Ba3Sb2O8 (space group R-3m, rhombohedral)
functional: AK13
mean electronic relative permittivity: 3.264
long-wavelength refractive index (mean over directions): 1.807
birefringence (extraordinary less ordinary index): 0.061

TlSrCsI6 (space group P312, trigonal), on the lattice of CsSrInI6
functional: r²SCAN
remark: doubtful
mean electronic relative permittivity: 3.578
long-wavelength refractive index (mean over directions): 1.892

Ba2SrPbPt2O6 (space group Cm)
functional: PBEsol
remark: doubtful
mean electronic relative permittivity: 7.172
long-wavelength refractive index (mean over directions): 2.678

AlHg2LiSe4 (space group I-4, tetragonal), +2% biaxial strain in the (110) plane
functional: r²SCAN
remark: doubtful
mean electronic relative permittivity: 6.971
long-wavelength refractive index (mean over directions): 2.640

WLu2Y4O12 (space group P-1, triclinic)
functional: PBEsol
mean electronic relative permittivity: 4.678
long-wavelength refractive index (mean over directions): 2.163

AlF3 (space group Pm-3m)
functional: r²SCAN
mean electronic relative permittivity: 1.853
long-wavelength refractive index (mean over directions): 1.361
birefringence (extraordinary less ordinary index): 0.000
measured: AlF3 (R-3c): refractive index 1.38 (at 589 nm)

VCu2KO4 (space group I-42m, tetragonal)
functional: SOGGA11
remark: doubtful
mean electronic relative permittivity: 7.696
long-wavelength refractive index (mean over directions): 2.774

ScAg3Cl6 (space group R-3, rhombohedral)
functional: r²SCAN+D3(BJ)-ATM
mean electronic relative permittivity: 3.984
long-wavelength refractive index (mean over directions): 1.996
birefringence (extraordinary less ordinary index): -0.022

CsNaLiF3 (space group I4mm)
functional: r²SCAN
mean electronic relative permittivity: 2.168
long-wavelength refractive index (mean over directions): 1.472
birefringence (extraordinary less ordinary index): 0.000

Zn2HgMg2S5 (space group R3m, rhombohedral)
functional: PBEsol
remark: doubtful
mean electronic relative permittivity: 5.829
mean lattice thermal conductivity at 300 K: 3.526 W/(m K)
lattice thermal conductivity across the c axis at 300 K: 4.934 W/(m K)
lattice thermal conductivity along the c axis at 300 K: 0.710 W/(m K)
mean lattice thermal conductivity at 300 K with a single isotope of each element: 3.623 W/(m K)
long-wavelength refractive index (mean over directions): 2.414

Na2AuBr (space group Fm-3m)
functional: PBEsol
remark: doubtful
mean electronic relative permittivity: 5.912
long-wavelength refractive index (mean over directions): 2.431

ZnBeSe2 (space group Pmn21, orthorhombic)
functional: PBEsol
mean electronic relative permittivity: 6.718
long-wavelength refractive index (mean over directions): 2.592

Cd2Be2S3Se (space group P3m1, trigonal)
functional: PBEsol
remark: doubtful
mean electronic relative permittivity: 6.337
mean lattice thermal conductivity at 300 K: 5.011 W/(m K)
lattice thermal conductivity across the c axis at 300 K: 5.384 W/(m K)
lattice thermal conductivity along the c axis at 300 K: 4.265 W/(m K)
mean lattice thermal conductivity at 300 K with a single isotope of each element: 5.090 W/(m K)
long-wavelength refractive index (mean over directions): 2.517

La2OTeS (space group Ima2, orthorhombic)
functional: PBEsol
remark: doubtful
mean electronic relative permittivity: 7.909
long-wavelength refractive index (mean over directions): 2.812

KBrI2 (space group P63/mmc, hexagonal)
functional: LDA
mean electronic relative permittivity: 4.113
long-wavelength refractive index (mean over directions): 2.028

ZnHg2PbSe4 (space group Pm, monoclinic)
functional: PBEsol
remark: doubtful
mean electronic relative permittivity: 11.35
long-wavelength refractive index (mean over directions): 3.368